1. a free-standing (100) film of 8 cation layers cut from rock salt (Fm-3m) ZnO, bare: r2SCAN+rVV10 (remark: not checked against measurements) mean cation Bader charge in cation layer 1 (counted from the surface, mean of both faces) 1.30 e, mean cation Bader charge in cation layer 2 (counted from the surface, mean of both faces) 1.31 e, mean cation Bader charge in cation layer 3 (counted from the surface, mean of both faces) 1.32 e, mean cation Bader charge in cation layer 4 (counted from the surface, mean of both faces) 1.32 e
2. isolated slab with 6 metal-atom layers built from bulk P21/c HfO₂ in the (010) orientation, H₂O uptake: 1 per 26 Å² per face: r2SCAN+rVV10 (remark: not checked against measurements; sensitive to the arrangement of H) mean cation Bader charge in cation layer 1 (counted from the face with the higher vacuum level) 2.64 e, mean cation Bader charge in cation layer 2 (counted from the face with the higher vacuum level) 2.65 e, mean cation Bader charge in cation layer 3 (counted from the face with the higher vacuum level) 2.65 e, mean cation Bader charge in cation layer 4 (counted from the face with the higher vacuum level) 2.65 e, mean cation Bader charge in cation layer 5 (counted from the face with the higher vacuum level) 2.65 e, mean cation Bader charge in cation layer 6 (counted from the face with the higher vacuum level) 2.64 e